Pb$_2$SnGeS$_4$, 2D form
functional: PBE
remark: doubtful
EA: 2.6 eV

Al$_2$NCl, 2D form, in-plane ε$_{xx}$ = ε$_{yy}$ = +0.75%
functional: PBEsol
EA: 3.0 eV